HSE06 on r2SCAN geometries gives a Zn atom (bonded to 4 O; to 5 O without the defect; 3.49 Å from the defect) at interstitial H (charge -1; as a hydroxyl; nearest metals Ga at 2.4 Å, In at 2.6 Å, In at 2.6 Å, Zn at 3.0 Å and Ga at 3.2 Å) in melt-quenched amorphous InGaZnO4 (quench rate 270 K/ps) (remark: such values missed their lab check; a learned potential made the glass; it may ionize in a larger cell; metals trap two of the electrons, and in HSE06 such forms are almost never as stable as charge +1; includes a lasting rearrangement of the glass) a quadrupole coupling C_Q of ⁶⁷Zn of 35.4 MHz.